Computed values

DFT (r2SCAN) predicts that cubic Ba2ZrTiO6 (Fm-3m, cubic) (remark: doubtful: it includes the strain energy of another functional's geometry) has an E − E(Pmm2) of -9.60 meV atom⁻¹.

CHGNet 0.3.0 (machine-learned potential) gives tetragonal Ta2O5 (I4/mmm, tetragonal) (remark: doubtful) an E − E(Pmm2) of 54.34 meV atom⁻¹.

DFT (PBEsol) gives tetragonal Pb2ZrTiO6 (P4mm, tetragonal) an E − E(Pmm2) of -9.31 meV atom⁻¹.

rSCAN predicts that tetragonal Sn2SSe (P4/mmm, tetragonal) (remark: doubtful: it includes the strain energy of another functional's geometry) has an E − E(Pmm2) of 4.81 meV atom⁻¹.

AM05 gives orthorhombic CoFe (Cmmm, orthorhombic) (remark: doubtful: it includes the strain energy of another functional's geometry) an E − E(Pmm2) of -2.00 meV atom⁻¹.

DFT (r2SCAN) gives Pb2SnTiS6 (Pm) (remark: doubtful: it includes the strain energy of another functional's geometry) an E − E(Pmm2) of -5.74 meV atom⁻¹.

revTPSS gives tetragonal K2TaNbS6 (P4/mmm, tetragonal) (remark: doubtful: it includes the strain energy of another functional's geometry) an E − E(Pmm2) of -0.45 meV atom⁻¹.

DFT (PBEsol) predicts that cubic Sr2ZrSnO6 (Fm-3m, cubic) has an E − E(Pmm2) of -17.78 meV atom⁻¹.

DFT (LDA) gives Ge2ZrTiO6 (R3m) (remark: doubtful: it includes the strain energy of another functional's geometry) an E − E(Pmm2) of -114.1 meV atom⁻¹.

SevenNet-0 (machine-learned potential) gives rhombohedral Pb2HfTiO6 (R3m, rhombohedral) an E − E(Pmm2) of 4.81 meV atom⁻¹.